First-principles data

[PET-OMAD-S (machine-learned potential)] SnSi6C3 [Cm]: wavenumber of the lowest-lying optical phonon at the Brillouin zone centre (negative if imaginary) = 90.14 cm⁻¹
[DFT (PBE)] BiLiTe₂ [R3m]: volume per atom = 39.0 Å³ per atom
[DFT (PBE)] W [Im-3m]: B_0 = 305 GPa [experiment: bulk modulus 311 GPa (293 K)]
[PET-MAD-S 1.6 (machine-learned potential)] Ga₆P₅As [P3m1], +2.25% shear strain between [0001] and [1-100]: strain energy = 1.372 meV/atom, σ_shear = 0.925 GPa
[DFT (PBE)] FeAl2F9 [P-3m1], -1% biaxial strain in the (0001) plane: lattice strain perpendicular to the (0001) planes = 1.074 %
[RPBE] HfZr₃O₈ [Pmm2], +3% uniaxial strain along [001], other dimensions held: directionally averaged hole effective mass (harmonic mean) = 1.311 m0
[DFT-LDA] SnMnCu₂ [Cmcm], -1.5% biaxial strain in the (100) plane: theoretical VBM–CBM gap = 0.00 eV
[DFT (PBEsol)] AgCr₂Te₄ [Fd-3m], -1% biaxial strain in the (001) plane: mass density = 6.737 g/cm³, mean nearest-neighbour (NN) spacing = 2.676 angstrom, shortest Te–neighbor distance in the first coordination shell = 2.675 angstrom, largest Te–ligand distance in the first coordination shell = 2.688 angstrom, lattice strain perpendicular to the (001) planes = 1.312 %
[DFT-LDA] B-phase VO₂: magnetic moment = 0.33 μ_B/atom
[vdW-DF] Sn₃Ag₂ [P-3m1] (remark: doubtful: it includes the strain energy of another functional's geometry): ΔH_f = 0.18 eV/atom
[DFT (PBE)] W₂Se₃O, two-dimensional (2D) nanosheet (remark: doubtful): E_vac − E_CBM = 3.23 eV
[GFN1-xTB (tight binding)] SnSi₃C₄ [Amm2], +1.6% uniaxial strain along [100], other dimensions held: wavenumber of the lowest-lying optical phonon at the Brillouin zone centre (negative if imaginary) = 138.4 cm⁻¹